Calculations on the surface reaction HCO(ads) → CH(ads) + O(ads) on Co/Si-terminated CoSi(100) with 13.7 Si adatoms per nm² (simulation cell of 1.17 nm² in the surface plane) with optB88-vdW//rev-vdW-DF2 (remark: not checked against measurements; the surface itself rearranges) yield a ΔrE for separately adsorbed species of -1.28 eV. With r2SCAN-D4//ωB97X-D3(BJ), we obtain for dissociative electron attachment to gas-phase MoO2ClI yielding MoO2I⁻ + Cl (remark: not checked against measurements) a 0 K thermochemical threshold energy of 1.86 eV. Calculations on a surface Ru atom (bonded to H and 9 Ru; level with the adsorbate-free surface's top heavy atom; one of 2 alike) beside the adsorbed product of the step Et* → CH2=CH2* + H* (earlier: Et is adsorbed alone) on bare Ru(0001) (coverage 0.99 per nm²) with r2SCAN on r2SCAN+rVV10 geometries (remark: the product may have lower forms) yield a net Bader charge of the ruthenium atom in the ground state of 0.01 e and a Q_Bader of Ru (final state, incl. core-hole charge) of -0.27 e. With a mean-field microkinetic model on optB88-vdW//rev-vdW-DF2 (worse than guessing on published processes), we obtain for thermal NiSi2 ALD on Si-terminated NiSi2(111) with the β-diketonate precursor Ni(acac)2 followed in turn by the co-reactants SiHCl3 and H2 (doses: 10 Pa for 2 s then 100 Pa for 10 s then 100 Pa for 10 s, with 5 s purges, acac: acetylacetonate) (remark: this model missed its lab check; the model has no sink for the precursor's carbon, so any that stays limits growth; some by-products' volatility is assumed; saturation is unsure, as dense layers rebuild the surface; no growth of NiSi2, with solid SiO2 favoured; that may be false, as this functional puts deposition too far uphill) a net per-cycle Ni growth at 300 °C of 0.00 atoms/nm² and a net per-cycle Si growth at 300 °C of 0.00 atoms/nm².